Task: estimate the HSE12s result for Ni5S7O (#8) (remark: doubtful: it includes the strain energy of another functional's geometry).
Answer: energy of mixing from Ni5O8 and Ni5S8 in the C2/m structure 180.9 meV/atom